Crystal & Space group & Case & Theory & Remark & Result \\
\hline
alpha-quartz SiO2 & P3221 & C on O's site next to interstitial H, charge -1, C1 symmetry & HSE06 at r2SCAN's lattice & - & carbon–hydrogen bond distance in the defect center 1.084 Å \\
magnesium oxide & - & carbon at the oxygen position (CO), charge +2, spin 1, about C2v symmetry, nucleus: O with 6 Mg at 2.09 to 2.16 Å, 2.78 Å from the atom with the most spin, mean of 4 alike & HSE06 & this charge is never the stable one & smallest-magnitude principal value of the ¹⁷O hyperfine tensor -0.26 MHz; intermediate-magnitude principal value of the ¹⁷O hyperfine tensor -0.35 MHz; principal component of A(¹⁷O) with the largest absolute value -7.37 MHz; core spin-polarisation contribution to A$_{iso}$(¹⁷O) 1.72 MHz \\
aluminum (110) surface, bare before adsorption, with 1.1 × 10¹⁴ O atoms/cm² adsorbed & - & removal of one surface atom as Al(g), 0.90 nm² cell & r2SCAN+rVV10 & not checked against measurements; an upper bound & lowest-energy removal cost among the sites examined, any ligands taken off the surface 4.24 eV \\
ruthenium aluminide & Pm$\bar{3}$m & C atoms dispersed at random in the lattice interstices, 2.8 per 100 lattice sites & r2SCAN on PBEsol geometries & - & electronic density of states at the Fermi energy, N(E$_F$) 0.67 states/(eV atom) \\
the first transition state in the aqueous cleavage of the Si-Si bond of SiH2(OH)-SiH2OH (a cluster model of silicon) by water & - & 3 further explicit waters, in pure water, associative path; at this point: Si-O forms and 2 H transfers & ωB97M-V/SMD//B3LYP-D4 & - & Wiberg bond index of the Si–Si bond to the leaving group 0.90; q$_{IAO}$(central Si) 0.90 e; net atomic charge of the leaving Si from IAO population analysis 0.74 e; Wiberg bond index of the forming Si–O bond 0.42 \\
reaction SiH(OSiH$_3$)(SiH$_3$)-SiH$_3$ + HF$_2$⁻ (Si-Si cleavage, aqueous, Si native oxide cluster model) & - & 3 further explicit waters, etchant at 1 mol/L, associative path & B3LYP-D4/C-PCM & this method missed its lab check; rough, as its top isn't a saddle & Gibbs free energy increase at 25 °C between the two points that define the ωB97M-V barrier 84.0 kJ/mol \\
gas-phase reaction AlMe2(vinyl) → AlMe2 + vinyl & - & - & CCSD(T)//PBE0-D3(BJ) & not checked against measurements & DH_298 (bond dissociation enthalpy) 383.7 kJ/mol \\
hydroxylated α-Al$_2$O$_3$(0001) (15.3 bridging OH/nm²) & - & band of the antisymmetric C-H stretch of CH3 bonded to Si (6 modes per cell) at the reacting site after the step O-H* + SiMe3(NMe2) → O-SiMe3* + HNMe2, 1.4 nm² cell & r2SCAN+rVV10 & the product may have lower forms & avg. bond length (stretching bonds) 1.094 Å; interatomic force constant along the bond axis, from the Cartesian Hessian 30.0 eV/Å² \\
the gas-phase dissociative electron attachment e⁻ + C2H5Br → CH2BrCH2 + H⁻ & - & parent molecule: bromoethane & B2GP-PLYP-D3(BJ)//ωB97X-D3(BJ) & not checked against measurements & 0 K thermochemical threshold energy 3.62 eV \\
aqueous cleavage of the Si-C bond of Si(OH)3-CH2NH2 (a cluster model of a low-k film, as made or after a plasma) by HF2⁻ & - & 3 further explicit waters, etchant at 1 mol/L, associative path & DLPNO-CCSD(T)/CBS//B3LYP-D4 plus ωB97M-V/SMD solvation & this method missed its lab check & Gibbs free energy of the reactant complex relative to the separated reactants at 25 °C -16.0 kJ/mol; ΔG‡(TS1) vs. separated reactants (Si–F formation, 25 °C) 11.6 kJ/mol; ΔG(INT) vs. separated reactants (adduct, 25 °C) -7.3 kJ/mol; G(TS2) − ΣG(isolated reactants) for Si–C bond breaking with H transfer at 25 °C 89.5 kJ/mol; Gibbs free energy of the product complex relative to the separated reactants at 25 °C -125.3 kJ/mol \\
glassy InGaZnO$_4$ & - & nearest metal to an H on metal at an O vacancy holding two H (charge +2) & HSE06 on r2SCAN geometries & such values missed their lab check, which had only other elements; a learned potential made the glass; some sites aren't minima in HSE06 & ¹¹⁵In NMR quadrupolar coupling magnitude abs(C_Q), averaged over 4 In sites 326 MHz; smallest ¹¹⁵In NMR quadrupolar coupling magnitude C_Q among 4 sites where the atom in question is indium 142 MHz; ¹¹⁵In C_Q magnitude (max. of 4 In sites) 554 MHz; standard deviation (1σ) of the magnitude of the ¹¹⁵In quadrupolar coupling constant C_Q over 4 In sites 201 MHz \\
aqueous cleavage of the In-O bond of In(OH)2(H2O)-OZn(OH)(H2O)2 (a cluster model of an oxide of In, Ga, Zn or Sn, such as IGZO or ITO) by HCl & - & 3 further explicit waters, etchant at 1 mol/L, its parts already together, a path on which the metal first binds the new group & ωB97M-V/SMD//B3LYP-D4 & this method missed its lab check; includes the metal's uptake of water; the metal may hold too few waters; forms with a further bridge, which can be much lower, were left out & electronic energy of the exit-channel complex relative to the separated-reactant asymptote -127.4 kJ/mol \\
hydrogenated amorphous silicon carbonitride (SiCN:H) with 39% H (modelled as Si36N22C28H54) & - & one NH3 molecule, at one cell's bottleneck, centred 1.88 Å from the nearest atom of the undisturbed glass, closest contact H to H 1.65 Å & rev-vdW-DF2 on r2SCAN+rVV10 geometries & not checked against measurements; the glass is a bond-switching model; a lower path may be missing & activation energy for permeation, from the gas phase to the top of the easiest path through the glass 0.25 eV; E$_a$ for diffusion (highest transition state on the easiest route through the glass vs. the most stable site) 1.28 eV \\
AlH$_2$I(ads) → AlHI(ads) + H(ads) on Al-terminated γ-TiAl(110) & - & - & harmonic transition-state theory on rev-vdW-DF2 & this method missed its lab check on barriers & log10 of the reverse rate constant in s⁻¹ at 300 °C, per site at unit coverages 9.1; log10 of the reactive sticking probability at 300 °C 0.0 \\
Si$_3$Ge (P-4m2) containing 1.5×10²¹ N atoms/cm³ in place of 12.5% of the Ge atoms & - & ordered alloy, periodic array of neutral dopants, at the undoped r2SCAN lattice, site symmetry m, no spin-orbit coupling & r²SCAN & not checked against measurements; another form is close in energy, and other methods may prefer it & energy of the conduction valley at 0.33 of the way from Γ to Z relative to the band edge (undoped host) 0.189 eV \\
the gas-phase reaction MoCp2 + HOSiH2OSiH2OH → MoH(OSiH2OSiH2OH)Cp2 & - & second reactant: a molecular model of a pair of neighbouring silanols; surface modeled: silica & ωB97M-V//ωB97X-D3(BJ) & not checked against measurements; a proton relay through the neighboring OH wasn't searched, and can be far lower & ΔH‡(298 K) relative to separated reactants on the singlet surface 11.3 kJ/mol \\
Mg$_2$Ga & P$\bar{6}$2c & r2SCAN structure & r2SCAN with spin–orbit coupling + Boltzmann transport with a constant mean free path & not checked against measurements & transverse orbital magnetoresistance Δρ/ρ at Bλ = 100 T nm (averaged over three axes) 5.6 %; transverse orbital magnetoresistance Δρ/ρ at Bλ = 1000 T nm (averaged over three axes) 110 %; longitudinal orbital MR ratio [ρ(B) − ρ(0)]/ρ(0) at Bℓ = 100 T nm, three-axis mean 2.2 %; longitudinal orbital MR ratio [ρ(B) − ρ(0)]/ρ(0) at Bℓ = 1000 T nm, three-axis mean 28 % \\
gaseous Te(iPr) & - & name: isopropyltellurium & binary-encounter-Bethe (BEB) theory on Hartree-Fock orbitals with an ωB97M-V threshold & not checked against measurements; a structure keeps a stray imaginary mode & total electron-impact ionization cross section at 70 eV 13.3 Å²; total electron-impact ionization cross section at 100 eV 12.5 Å²; total electron-impact ionization cross section at 200 eV 9.48 Å²; total electron-impact ionization cross section at 500 eV 5.37 Å²; total electron-impact ionization cross section at 1000 eV 3.21 Å² \\
B-doped polar orthorhombic Hf$_{0.5}$Zr$_{0.5}$O$_2$ (Pca2₁) with B on 6.25% of cation sites and charge-compensating vacancies on 1.56% of O sites & - & stress-free, one quasi-random Hf15Zr15B2O63 cell, single domain, axis 1 the long one and 3 along the polarization as counted from fluorite & HSE06 & not checked against measurements; uncertain, as one strain is very soft & d$_{33}$ -1.8 pm/V; d$_{31}$ -3.5 pm/V; d$_{32}$ -1.8 pm/V; d$_{15}$ -5.5 pm/V; d$_{24}$ 6.0 pm/V \\
a-Si$_3$N$_4$ surface bearing 4.3 NH$_2$ groups and 4.3 NH groups per nm² & - & TiBr4 adsorbed, 1.16 nm² cell & transition-state theory on HSE06-D3(BJ)//r2SCAN+rVV10 & not checked against measurements; includes a surface proton's move; one patch of a glass that a learned potential made; the slab has a lower form & Arrhenius activation energy of molecular desorption at 250 °C 2.12 eV; log10 of the molecular desorption rate constant in s⁻¹ at 150 °C -7.6; log10 of the molecular desorption rate constant in s⁻¹ at 250 °C -2.7; log10 of the molecular desorption rate constant in s⁻¹ at 350 °C 0.6; log10 of the molecular desorption rate constant in s⁻¹ at 450 °C 2.9 \\
HfF$_4$ bulk phase & C2/c & etch reaction HfF4(s) + 2 NH3(g) → HfF4(NH3)2(g) & r2SCAN+rVV10 & - & ΔE$_{rxn}$ per atom removed (overall reaction) 0.68 eV \\
the reaction Ti(N(CH3)2)2(NH)Cl* → Ti(N(CH3)2)2(NH)* + Cl* on N/Ti-terminated TiN(100) & - & - & harmonic transition-state theory on r2SCAN+rVV10//rev-vdW-DF2 & the same calculation in rev-vdW-DF2 missed its lab check on barriers & log10(k$_1$/s⁻¹), forward step, T = 200 °C 1.1; log10(k$_1$/s⁻¹), forward step, T = 300 °C 3.3; log10(k$_1$/s⁻¹), forward step, T = 400 °C 4.9; log10 of the reverse rate constant in s⁻¹ at 300 °C, per site at unit coverages 9.5 \\
Al$_2$O$_3$/Al$_{0.25}$Ga$_{0.75}$N(0001) stack & - & O atom (bonded to 3 Al at 1.76 to 1.93 Å; 4.4 Å from the defect's centre; 1.4 Å into the amorphous Al2O3 from the interface at the N face (000-1) of Al0.25Ga0.75N) at an O vacancy (charge +2; 1.1 Å into the amorphous Al2O3 from the interface at the N face (000-1) of Al0.25Ga0.75N) in a stack & HSE06 ΔSCF & atoms' shifts narrowly missed their lab check; one small model of the interface; the glass has partly ordered; includes a wider rearrangement of the stack; not converged with the cell's size & O 1s BE shift (reference: mean peak position inside the amorphous Al$_2$O$_3$, defect absent) 0.33 eV \\
the gas-phase dissociative ionization e⁻ + InMe(NMe2)2 → In(NMe2)2 + CH3⁺ + 2 e⁻ & - & - & ωB97M-V//ωB97X-D3(BJ) & not checked against measurements & 0 K thermochemical threshold energy 12.46 eV \\